Simulation summary

BBr3···CH3SH precursor complex on the gas-phase protolysis pathway to BBr2SCH3 + HBr, spin multiplicity 1
functional: ωB97X-D3(BJ)
H-Br distance (bond that the reaction forms): 3.14 Å
H-Br Mayer bond order (bond that the reaction forms): 0.00

the reactant complex of the gas-phase protolysis WBr2F3 + HF → WBrF4 + HBr, doublet
functional: ωB97X-D3(BJ)
H-Br distance (bond that the reaction forms): 2.48 Å
H-Br Mayer bond order (bond that the reaction forms): 0.07

first-order saddle point on the gas-phase protolysis pathway from SiBr3I + HI to SiBr2I2 + HBr, along the singlet reaction coordinate
functional: ωB97X-D3(BJ)
H-Br distance (forming bond): 1.55 Å
H-Br Mayer bond order (forming bond): 0.65

first-order saddle point on the gas-phase protolysis pathway from SiHBr3 + H2 to SiH2Br2 + HBr, along the singlet reaction coordinate
functional: ωB97X-D3(BJ)
H-Br distance (forming bond): 1.84 Å
H-Br Mayer bond order (forming bond): 0.28